Computed values

Compound, Case, Method, Remark, Result
Sn_5 cluster on monolayer MoS2, "most stable cluster geometry obtained, surface reaction not included", DFT (PBEsol), the same calculation in r2SCAN+rVV10 missed its lab check, energy gain per atom on clustering of isolated adatoms (positive if clustering is favorable) 1.62 eV; energy to remove one atom from the cluster as an isolated adatom 2.24 eV; fragmentation energy into adsorbed clusters of 3 and 2 atoms 2.43 eV
Au_4 adsorbed on NH-for-N substituted TiN(111) (the next N layer fully replaced by NH), "most stable cluster geometry obtained, surface reaction not included", DFT (PBEsol), "the same calculation in r2SCAN+rVV10 missed its lab check; a larger cell may hold a lower, longer shape; an idealized termination", energy gain per atom on clustering of isolated adatoms (positive if clustering is favorable) 0.57 eV; energy to remove one atom from the cluster as an isolated adatom 0.71 eV; excess energy per atom relative to the bulk metal 1.44 eV; average energy per atom needed to remove all atoms of the cluster from the surface to vacuum as free atoms 2.29 eV; fragmentation energy into adsorbed clusters of 2 and 2 atoms 0.94 eV
"a 3-atom Ta cluster on Si(100)-(2×1), with one H on each dimer atom", "lowest form found, including any reaction with the surface", rev-vdW-DF2, "the same calculation in r2SCAN+rVV10 missed its lab check; it reacts with the surface, and a lower structure may well be missing", energy gain per atom on clustering of isolated adatoms (positive if clustering is favorable) 1.42 eV; excess energy per atom relative to the bulk metal 1.82 eV; average energy per atom needed to remove all atoms of the cluster from the surface to vacuum as free atoms 6.44 eV
"Bi_2/(2×2)-O/Ru(0001) (θ_O = 0.25 ML, O at hcp sites)", "most stable cluster geometry obtained, surface reaction not included", DFT (PBEsol), the same calculation in r2SCAN+rVV10 missed its lab check, energy gain per atom on clustering of isolated adatoms (positive if clustering is favorable) -0.10 eV; energy to remove one atom from the cluster as an isolated adatom -0.20 eV; average energy per atom needed to remove all atoms of the cluster from the surface to vacuum as free atoms 3.96 eV
cluster of 6 Cu atoms on Cu(100), "most stable cluster geometry obtained, surface reaction not included", r2SCAN+rVV10, "this method missed its lab check; a larger cell may hold a lower, longer shape", energy gain per atom on clustering of isolated adatoms (positive if clustering is favorable) 0.39 eV; energy to remove one atom from the cluster as an isolated adatom 0.59 eV; excess energy per atom relative to the bulk metal 0.34 eV; average energy per atom needed to remove all atoms of the cluster from the surface to vacuum as free atoms 3.80 eV; fragmentation energy into adsorbed clusters of 4 and 2 atoms 0.61 eV; fragmentation energy into adsorbed clusters of 3 and 3 atoms 0.72 eV